First-principles data

| Compound | Space group | Case | Theory | Remark | Result | measured |
|---|---|---|---|---|---|---|
| Ca2Nb2Ni11Pd | I4/mmm | - | PBEsol | - | theoretical electronic band gap 0.00 eV | - |
| CoPd2 | Immm | - | SevenNet-0 (machine-learned potential) | - | isotropic shear modulus μ (Hill approximation) 47.21 GPa; polycrystalline Young's modulus (Hill) 130.4 GPa; ν (Hill average) 0.381; longitudinal acoustic velocity (polycrystalline average) 4.819 km s⁻¹; transverse sound velocity v_t of the polycrystalline aggregate 2.111 km s⁻¹; Debye characteristic temperature from elastic data 293.1 K | - |
| VPtPdCu | F-43m | - | LDA | doubtful: it includes the strain energy of another functional's geometry | ΔE_f -0.19 eV atom⁻¹ | - |
| SnSi6C7 | Imm2, No. 44 | - | GFN1-xTB (tight binding) | - | mean atomic volume 11.5 Å^3/atom | - |
| VNbO5 | P4/nmm | - | TPSS | doubtful: it includes the strain energy of another functional's geometry | ΔE_f -2.19 eV atom⁻¹ | - |
| UBi2O6 | P-3m1, No. 164 | biaxial ε_∥ = +1%, (0001) plane | mTASK | - | average electron effective mass 3.37 mₑ | - |
| scheelite-type LuVO4 | I41/a | - | PBEsol | doubtful | m_h* (harmonic average over directions) 2.005 mₑ | - |
| KYNi6O8 | R-3, No. 148 | - | r2SCAN | - | net magnetization 0.00 μB/atom | - |
| CoRh4Ni2Cu | P4mm | - | PET-OMat-S (machine-learned potential) | - | incompressibility 182 GPa | - |
| Ba2TlSbO6 | P4/mmm | - | PBEsol | - | mean atomic volume 15.1 Å^3/atom | - |
| wurtzite GaAs | - | +1.8% shear deformation between [0001] and [1-100] | v2-sregTM | - | theoretical smallest direct gap 0.867 eV | unstrained GaAs (F-43m): band gap 1.43 eV (bulk) |
| ScAg2O4 | I41/a, No. 88 | -0.75% axial strain in the [001] direction | r2SCAN | - | average transverse strain 0.230 % | - |
| Y5Ge2O12 | C2/m, No. 12 | -2.4% axial strain in the [100] direction | r2SCAN | - | unit-cell edge length a 11.95 Å; unit cell dimension b 5.782 Å; c lattice constant 7.237 Å; density ρ 5.418 g/cm3; average nearest-neighbour interatomic distance 2.063 Å; min. Y–1NN distance 2.245 Å | - |
| RhPt2Cu4Ni | I4/mmm, No. 139 | biaxial ε_∥ = -0.5%, (001) plane | PBEsol | - | density of states within about 0.2 eV of the Fermi energy 1.396 states/eV per atom; elastic strain energy 0.365 meV/atom; mean in-plane stress σ_∥ (positive = tensile) -0.876 GPa | - |
| Cu4PdSn | C2, No. 5 | - | PBEsol | - | mean atomic volume 13.5 Å^3/atom | - |
| RuCo2Ni | Cm, No. 8 | at 16 GPa | optPBE-vdW | - | density of states within about 0.2 eV of the Fermi energy 1.445 states/eV per atom; mean Fermi velocity ⟨v_F⟩ 2.481 10⁵ m/s; spin polarization P close to the Fermi level -11.08 %; maximum site-projected spin moment 0.853 μB | - |
| CaWS4 | I41/a, No. 88 | - | LMBJ | - | theoretical smallest direct gap 1.455 eV | - |
| ScNbO4 | Cmmm, No. 65 | +1.6% axial strain in the [100] direction | G0W0+BSE | - | binding energy of the lowest zero-momentum exciton 0.574 eV; n at 589 nm including e–h interaction 2.389 | - |
| HfTaTi2O8 | C2/m, No. 12 | - | LDA | doubtful: it includes the strain energy of another functional's geometry | ΔE_f -3.53 eV atom⁻¹ | - |
| WBi2 | I4/mcm, No. 140 | - | r2SCAN | - | mean atomic volume 23.9 Å^3/atom | - |
| Na3InCl6 | R3 | at 2 GPa | HSE06 | - | theoretical smallest direct gap 5.300 eV | - |
| CeNi | Cmcm, No. 63 | -0.5% axial strain in the [010] direction | PBEsol+SOC | - | density of states within about 0.2 eV of the Fermi energy 2.692 states/eV per atom; mean Fermi velocity ⟨v_F⟩ 1.216 10⁵ m/s | - |
| Zr4MnCu | P4/mmm, No. 123 | - | r2SCAN | - | density of states within about 0.2 eV of the Fermi energy 0.962 states/eV per atom | - |
| PbSnS2 | Amm2 | -1% biaxial strain in the (001) plane | optB88-vdW | - | m_h* (harmonic average over directions) 0.215 mₑ | - |
| LuNbO4 | I41/amd, No. 141 | - | HSE06 | - | theoretical electronic band gap 5.76 eV | - |
| Ir7Sb | Fm-3m | - | LDA (VWN) | - | density of states within about 0.2 eV of the Fermi energy 0.785 states/eV per atom | - |
| La2NiSnO6 | P4/mmm, No. 123 | - | LDA | - | net magnetization 0.06 μB/atom | - |
| Sn3Pb3Se5Te | P4mm, No. 99 | - | r2SCAN | doubtful: the cells may differ in a second way, such as a distortion that only some of them made, so their differences needn't come from the stated change | theoretical smallest direct gap 0.467 eV | - |
| In2Se | Pn-3m, No. 224 | - | LDA | - | theoretical electronic band gap 0.00 eV | - |
| CuGa2PSe2 | I-4m2, No. 119 | - | PBEsol | - | elastic stiffness coefficient c33 108.2 GPa; elastic stiffness coefficient c44 46.70 GPa; median of the optical transition energies 3.838 eV; ν (Hill average) 0.294; longitudinal acoustic velocity (polycrystalline average) 4.888 km s⁻¹; transverse sound velocity v_t of the polycrystalline aggregate 2.638 km s⁻¹ | - |
| In3PSb2 | Cm, No. 8 | - | HSE06 | - | theoretical electronic band gap 0.00 eV | - |
| SiO2 | P6322 | -0.8% uniaxial strain along [11-20] | TASK | - | average electron effective mass 0.59 mₑ | SiO2 (amorphous): electron mass 0.5 m_e (film, tunnelling effective mass, thermally grown thin oxide, Fowler-Nordheim tunnelling) |